Calculated properties

compound & symmetry & system & theory & result \\
\hline
platinum palladium telluride PtPdTe$_{4}$ & C2/m, #12 & (001) in-plane biaxial strain of +0.8% & PBEsol & longest Pd bond length in the first coordination shell 2.711 Å; ε$_{⊥}$ (normal to the (001) plane) -0.796 % \\
IrPdGeSi & Pm & -2.4% biaxial strain in the (100) plane & LDA & longest Pd bond length in the first coordination shell 2.982 Å; ε$_{⊥}$ (normal to the (100) plane) 2.229 % \\